{"formula": "YZnAsO", "sg": "P4/nmm", "case": "(100) surface, 5.9 Å film", "xc": "MACE-MPA-0 (machine-learned potential)", "surface energy σ [J m-2]": 0.92}
{"formula": "Ta2NbSi6", "sg": "C222", "xc": "PBEsol", "cell parameter a [Å]": 4.765, "length of lattice vector b [Å]": 8.256, "c-axis length [Å]": 6.560, "ρ_calc [g/cc]": 8.021, "mean nearest-neighbour (NN) spacing [Å]": 2.566, "separation of the closest pair of atoms [Å]": 2.550}